Calculated properties

At the ωB97X-D3(BJ) level, the gas-phase protolysis Pt(acac)2 + HCl → Pt(acac)Cl + Hacac (Hacac: acetylacetone (enol), acac: acetylacetonate) shows a reaction entropy ΔSr (298 K, 1 bar) of 90.1 J/(mol K) and a ZPE contribution to the enthalpy of reaction of 3.6 kJ mol⁻¹. According to PBEsol ΔSCF on r²SCAN+rVV10 geometries, a C atom (in C3H9Si; bonded to 3 H and Si; one of 3 alike) of reacted SiMe3(NHSiMe3) (split into C3H9Si (on O) and C3H10NSi (on Hf)) on clean (-111)-oriented monoclinic HfO2 surface (coverage 0.76 × 10¹⁴ cm⁻²) (remark: its lab check passed, but had no case like this; other products may be lower) has an EB(C 1s) (adsorbate-free surface E_vac = 0, calibrated to one experimental line) of 289.53 eV.